{"formula": "MgZn2Te3(010) surface", "sg": "Cc", "case": "outermost layer ZnTe, subsurface ZnTe and, on the other side, outermost layer MgZnTe2, subsurface MgZnTe2", "xc": "r²SCAN+rVV10", "surface energy averaged over both terminations [J/m^2]": 0.44, "mean surface stress (f_xx + f_yy)/2 (tension positive) [N/m]": 0.3}
{"formula": "LaAl12O19(10-11) surface", "sg": "P6_3mc", "case": "outermost layer La, subsurface 2 O, 3 O (out of 5 O), 3 Al (out of Al3O2), Al (out of AlO), Al (out of AlO), AlO4 (out of Al2O4) and 2 O and, on the other side, outermost layer Al (out of Al2O4), subsurface O (out of AlO), O (out of AlO), 2 O (out of Al3O2), 2 O (out of 5 O) and 2 Al", "xc": "r²SCAN", "surface energy averaged over both terminations [J/m^2]": 1.28, "mean surface stress (f_xx + f_yy)/2 (tension positive) [N/m]": 3.2}
{"formula": "UNi2B2C", "sg": "I4/mmm", "case": "(101) surface, ending in Ni over B and, on the other side, ending in U over Ni", "xc": "r²SCAN", "surface energy averaged over both terminations [J/m^2]": 2.46, "mean surface stress (f_xx + f_yy)/2 (tension positive) [N/m]": 0.8}
{"formula": "ZrMnIr", "sg": "Imma", "case": "(011) surface, ending in Mn2Ir over Zr and, on the other side, ending in Zr over Ir", "xc": "r²SCAN", "surface energy averaged over both terminations [J/m^2]": 2.30, "mean surface stress (f_xx + f_yy)/2 (tension positive) [N/m]": 1.3}
{"formula": "FePd3(101) surface", "sg": "I4/mmm", "case": "outermost layer Pd, subsurface Fe and, on the other side, outermost layer Pd, subsurface Pd and Fe", "xc": "r²SCAN", "surface energy averaged over both terminations [J/m^2]": 1.95, "mean surface stress (f_xx + f_yy)/2 (tension positive) [N/m]": 2.1}
{"formula": "Ca4Ir8As7(001) surface", "sg": "P2_1/m", "case": "outermost layer half a plane of Ca, subsurface Ir", "xc": "r²SCAN", "surface energy averaged over both terminations [J/m^2]": 1.02, "mean surface stress (f_xx + f_yy)/2 (tension positive) [N/m]": 0.6}
{"formula": "Sr4Ca3Mg", "sg": "P4/mmm", "case": "(001) surface, ending in Sr over Mg and, on the other side, ending in Ca over Sr, Ca, Sr and Ca", "xc": "r²SCAN", "surface energy averaged over both terminations [J/m^2]": 0.42, "mean surface stress (f_xx + f_yy)/2 (tension positive) [N/m]": 0.5}
{"formula": "Sc6RhTe2(0001) surface", "sg": "P-62m", "case": "outermost layer Sc3Te2, subsurface Sc3Rh and, on the other side, outermost layer Sc3Rh, subsurface Sc3Te2", "xc": "r²SCAN", "surface energy averaged over both terminations [J/m^2]": 1.18, "mean surface stress (f_xx + f_yy)/2 (tension positive) [N/m]": 0.8}